Formula & Symmetry & Theory & Result \\
\hline
tetragonal Mg2HgZn2Se5 & I-4m2 & hybrid DFT (HSE06) & a 4.161 Å; unit cell dimension c 29.61 Å; density ρ 5.020 g/cc; average nearest-neighbor distance 2.529 Å; smallest interatomic separation 2.485 Å \\
ScRuSi & P-62m & DFT (r2SCAN) & volume 15.4 Å^3/atom \\